- a-La2O3, reaction La-O + CH3OH → La-OCH3 + H-O of one molecule with one La-O bond, at one 2.41 Å bond picked as typical, with the attacked La bonded to 6 O, and the leaving O to 4 La at angles of 95°, 98° and 110° to the bond: PBE0-D3(BJ) on r²SCAN+rVV10 geometries (remark: a learned potential made the glass) theoretical E_g (Γ point, unreacted cell without the molecule) 5.65 eV
- a-HfAl2O5, reaction Hf-O + NH3 → Hf-NH2 + H-O of one molecule with one Hf-O bond, at one 3.89 Å bond picked for a low transition state, with the attacked Hf bonded to 6 O, and the leaving O to 1 Al and 2 Hf at angles of 64°, 67° and 134° to the bond: PBE0-D3(BJ) on r²SCAN+rVV10 geometries (remark: a learned potential made the glass; the attacked bond doesn't fully break) theoretical Γ-point band gap of the product supercell 6.40 eV
- a-SiBCN containing 8 at.% H (Si28B24N54C8H10 cell), reaction Si-N + CH3OH → Si-OCH3 + H-N of one molecule with one Si-N bond, at one 1.75 Å bond picked as typical, with the attacked Si bonded to 4 N, and the leaving N to 3 Si at angles of 99° and 125° to the bond: PBE0-D3(BJ) on r²SCAN+rVV10 geometries (remark: the glass is a bond-switching model; this glass's gap and easiest reactions may be those of defects) theoretical E_g (Γ point, unreacted cell without the molecule) 3.82 eV, theoretical band gap E_g of the simulation cell (Γ point, pre-reactive complex) 3.84 eV
- amorphous carbon-doped silicon oxide (SiCOH) with a methyl/Si molar ratio of one third (represented by Si30C10O55H30), reaction Si-O + H2S → Si-SH + H-O of one molecule with one Si-O bond, at one 1.62 Å bond picked as typical, with the attacked Si bonded to 4 O, and the leaving O to 2 Si at an angle of 137° to the bond: PBE0-D3(BJ) on r²SCAN+rVV10 geometries (remark: the glass is a bond-switching model) theoretical E_g (Γ point, unreacted cell without the molecule) 7.95 eV, theoretical band gap E_g of the simulation cell (Γ point, pre-reactive complex) 6.29 eV
- hydrogenated amorphous silicon carbide (SiC:H) with 42% H (modelled as Si40C44H60), reaction Si-CH3 + CH3OH → Si-OCH3 + CH4 of one molecule with one Si-CH3 bond, at one 1.87 Å bond picked for a low transition state, with the attacked Si bonded to 1 H and 3 C, and the leaving C to 3 H and 1 Si at angles of 107°, 112° and 114° to the bond: PBE0-D3(BJ) on r²SCAN+rVV10 geometries (remark: the glass is a bond-switching model) theoretical E_g (Γ point, unreacted cell without the molecule) 4.32 eV, theoretical band gap E_g of the simulation cell (Γ point, pre-reactive complex) 4.32 eV, theoretical E_g(Γ) at the transition state 4.29 eV, theoretical Γ-point band gap of the product supercell 4.33 eV
- hydrogenated amorphous silicon carbonitride (SiCN:H) with 21% H (modelled as Si46N32C26H28), reaction Si-N + HCl → Si-Cl + H-N of one molecule with one Si-N bond, at one 1.71 Å bond picked for a low transition state and as typical, with the attacked Si bonded to 1 H and 3 N, and the leaving N to 1 H and 2 Si at angles of 92° and 131° to the bond: r²SCAN+rVV10 (remark: the glass is a bond-switching model; this glass's gap and easiest reactions may be those of defects) theoretical E_g (Γ point, unreacted cell without the molecule) 1.75 eV, theoretical band gap E_g of the simulation cell (Γ point, pre-reactive complex) 1.78 eV
- SiOₓ glass (x = 1.75, simulated as Si40O70), reaction Si-O + HCl → Si-Cl + H-O of one molecule with one Si-O bond, at one 1.65 Å bond picked for a low transition state, with the attacked Si bonded to 3 O and 1 Si, and the leaving O to 2 Si at an angle of 135° to the bond: PBE0-D3(BJ) on r²SCAN+rVV10 geometries (remark: the glass is a bond-switching model) theoretical E_g (Γ point, unreacted cell without the molecule) 6.54 eV, theoretical band gap E_g of the simulation cell (Γ point, pre-reactive complex) 6.55 eV, theoretical E_g(Γ) at the transition state 6.59 eV, theoretical Γ-point band gap of the product supercell 6.60 eV
- a-TiO2, reaction Ti-O + HCl → Ti-Cl + H-O of one molecule with one Ti-O bond, at one 1.92 Å bond picked for a low transition state, with the attacked Ti bonded to 5 O, and the leaving O to 3 Ti at angles of 101° and 131° to the bond: PBE0-D3(BJ) on r²SCAN+rVV10 geometries (remark: a learned potential made the glass; the attacked bond doesn't fully break) theoretical E_g(Γ) at the transition state 4.75 eV, theoretical Γ-point band gap of the product supercell 4.75 eV
- low-density amorphous SiO2 network, reaction Si-O + H2 → Si-H + H-O of one molecule with one Si-O bond, at one 1.63 Å bond picked for a low transition state, with the attacked Si bonded to 4 O, and the leaving O to 2 Si at an angle of 125° to the bond: PBE0-D3(BJ) on r²SCAN+rVV10 geometries (remark: the glass is a bond-switching model) theoretical E_g (Γ point, unreacted cell without the molecule) 8.24 eV, theoretical band gap E_g of the simulation cell (Γ point, pre-reactive complex) 8.29 eV, theoretical E_g(Γ) at the transition state 7.77 eV, theoretical Γ-point band gap of the product supercell 8.19 eV
- a-GeO2, reaction Ge-O + NH3 → Ge-NH2 + H-O of one molecule with one Ge-O bond, at one 1.77 Å bond picked as typical, with the attacked Ge bonded to 4 O, and the leaving O to 2 Ge at an angle of 113° to the bond: PBE0-D3(BJ) on r²SCAN+rVV10 geometries (remark: a learned potential made the glass; the attacked bond doesn't fully break) theoretical E_g(Γ) at the transition state 4.37 eV, theoretical Γ-point band gap of the product supercell 5.19 eV
- a-LaAlO3, reaction Al-O + HCl → Al-Cl + H-O of one molecule with one Al-O bond, at one 1.73 Å bond picked as typical, with the attacked Al bonded to 4 O, and the leaving O to 2 Al and 2 La at angles of 84°, 118° and 131° to the bond: PBE0-D3(BJ) on r²SCAN+rVV10 geometries (remark: a learned potential made the glass; the molecule falls apart with no barrier; the attacked bond doesn't fully break) theoretical Γ-point band gap of the product supercell 5.86 eV
- amorphous La2Si2O7, reaction Si-O + H2S → Si-SH + H-O of one molecule with one Si-O bond, at one 1.66 Å bond picked as typical, with the attacked Si bonded to 4 O, and the leaving O to 2 Si at an angle of 118° to the bond: PBE0-D3(BJ) on r²SCAN+rVV10 geometries (remark: a learned potential made the glass) theoretical E_g (Γ point, unreacted cell without the molecule) 6.96 eV, theoretical band gap E_g of the simulation cell (Γ point, pre-reactive complex) 6.79 eV, theoretical Γ-point band gap of the product supercell 6.77 eV